Computed values

Within GGA-PBEsol, LaLuO3 in Pm-3m is found to have a computed Eg^dir of 1.409 eV. In the lab, LaLuO3 (perovskite, Pnma) shows an optical gap of 5.6 eV.

Within HSEsol, MgAl2O4 in No. 160 (uniaxial strain ∥ [11-20]: -1.2%) is found to have a computed Eg^dir of 6.733 eV, a total energy per atom referenced to zero strain of 1.250 meV atom⁻¹ and a stress along the uniaxial loading direction (positive for tension) of -3.631 GPa.

Within PBEsol0, C14H24Si2 in No. 12 is found to have a computed Eg^dir of 6.494 eV.

Within HSE, Cs4MgAs2 in No. 166 is found to have a computed Eg^dir of 1.276 eV.

Mg2Pb2S3Se in No. 35 was studied in WC, where its computed Eg^dir equals 1.150 eV.

Within HSE, CaMgCu2P2 in No. 164 (remark: doubtful) is found to have a computed Eg^dir of 1.559 eV.

triclinic CaGe2O5 (-0.75% (001) biaxial strain) was studied in r²SCAN, where its computed Eg^dir equals 3.457 eV.

Within B1WC, RaAs2O6 in No. 162 (uniaxial strain ∥ [1-100]: +1.6%) is found to have a computed Eg^dir of 5.176 eV.